Computed values

Compound	System	Theory	⟨d(Mg–N)⟩ over 4 N neighbors of the defect Mg [Å]	Total spin moment m_spin [μ_B]
hexagonal GaN	Mg_Ga center, charge state -1, C_3v symmetry	DFT-r2SCAN	2.031	0